DFT results

rev-vdW-DF2 gives the CH3CH(CH3)OH* → CH3CH(CH3)O* + H* step on the (0001) facet of Ru precovered with 0.6 p-cymene per nm² (1.59 nm² cell, cymene: p-cymene) (remark: this method missed its lab check on clean surfaces' barriers; any barrier to entering the layer is left out) an E_a,app (from the gas-phase reactant) of -0.20 eV.